First-principles data

We ran rev-vdW-DF2 on a Mg dopant on a Sb site (3-fold site) in Sb2S3 (C2/m) (1 in every 12 substituted) and found that its substitution energy is -1.50 eV.
We ran GGA-PBEsol on a Ni dopant on an In site in ZnInAlO4 (Imma) (1 in every 4 substituted) (remark: doubtful: the cell isn't fully relaxed) and found that its substitution energy is 1.68 eV.
We ran r²SCAN on a Bi dopant on a Sn site in CdSnO3 (R32) (1 in every 6 substituted) (remark: doubtful: it includes the strain energy of another functional's geometry) and found that its substitution energy is 2.52 eV.
We ran PET-OMat-S (machine-learned potential) on a P dopant on a S site (site 3 of 4) in MoReS4 (P-1) (1 in every 16 substituted) (remark: doubtful: it includes the strain energy of another functional's geometry) and found that its substitution energy is 0.44 eV.